Calculated properties

At the revPBE level, a two-dimensional (2D) nanosheet of Cl3 La1 shows a calculated bandgap energy of 4.72 eV.
At the DFT (PBEsol) level, orthorhombic Ba1 O6 Pb1 Sn2 (Amm2) ((001) plane strained biaxially by -1%) shows a lattice parameter a of 8.117 Å, a lattice parameter b of 5.740 Å, a cell length c of 5.875 Å, a density of 8.224 g/cm³, a mean nearest-neighbor separation of 2.153 Å and a shortest center-to-vertex distance in the O coordination polyhedron of 2.029 Å.